{"formula": "AuAgNa2S2", "sg": "C2/m", "xc": "r2SCANh", "net magnetization [μB/atom]": 0.00}
{"formula": "KVO3 (potassium metavanadate)", "sg": "Pbcm", "case": "temperature: 300", "xc": "Boltzmann equation in r2SCAN+rVV10", "direction-averaged lattice thermal conductivity κ_L at 300 K from dispersion-corrected r2SCAN [W/(m K)]": 1.54, "smallest principal value of the lattice thermal conductivity tensor at 300 K from the Boltzmann transport equation with r²SCAN [W/(m K)]": 0.95, "r2SCAN Boltzmann-transport lattice thermal conductivity anisotropy (highest/lowest direction) at 300 K": 2.25, "mean relative phonon linewidth at 300 K (BTE, r2SCAN) [%]": 6.82, "off-diagonal share of the lattice thermal conductivity at 300 K from r2SCAN Boltzmann transport [%]": 24.21}
{"formula": "Ti2GaCu2LiO8", "sg": "Imm2", "xc": "HSE06, on the structure from r2SCAN+U", "high-frequency relative permittivity": 4.30}
{"formula": "Cs2Cl", "sg": "P4/nmm", "xc": "vdW-DF3-opt2", "calculated density [g cm⁻³]": 2.81, "decomposition energy (negative if stable) [meV/atom]": 52, "density of states at the Fermi level [per eV per atom]": 0.39}